Calculated properties

[r2SCAN] Y₂BaSi₃O₁₀ [P2₁/m, monoclinic], temp. 300 K: cubic forces at classical thermal displacements percent of harmonic = 13, four phonon percent of heat carrying phonons scattering = 8, tunnelling percent of conductivity = 12
[r2SCAN+rVV10] CuSbS₃ [R3̄, rhombohedral], temp. 300 K: cubic forces at classical thermal displacements percent of harmonic = 17, four phonon percent of heat carrying phonons scattering = 9, tunnelling percent of conductivity = 1
[r2SCAN] Hf₅Ge₃ [P6₃/mcm, hexagonal], temp. 300 K: cubic forces at classical thermal displacements percent of harmonic = 12, four phonon percent of heat carrying phonons scattering = 4, tunnelling percent of conductivity = 2
[r2SCAN] HfOS [P2₁3, cubic], temp. 600 K: cubic forces at classical thermal displacements percent of harmonic = 19, four phonon percent of heat carrying phonons scattering = 5, tunnelling percent of conductivity = 5
[r2SCAN] Y₆BaSi₃B₆O₂₄F₂ [P3m1, trigonal], temp. 600 K: cubic forces at classical thermal displacements percent of harmonic = 17, four phonon percent of heat carrying phonons scattering = 10, tunnelling percent of conductivity = 33
[r2SCAN] GaPtCa₂O₆ [P2₁/c, monoclinic], temp. 600 K: cubic forces at classical thermal displacements percent of harmonic = 23, four phonon percent of heat carrying phonons scattering = 12, tunnelling percent of conductivity = 19
[r2SCAN] NbBiCa₂O₆ [Cmc2₁, orthorhombic], temp. 300 K: cubic forces at classical thermal displacements percent of harmonic = 15, four phonon percent of heat carrying phonons scattering = 22, tunnelling percent of conductivity = 37
[r2SCAN] LiP [P2₁/c, monoclinic], temp. 300 K: cubic forces at classical thermal displacements percent of harmonic = 21, four phonon percent of heat carrying phonons scattering = 10, tunnelling percent of conductivity = 21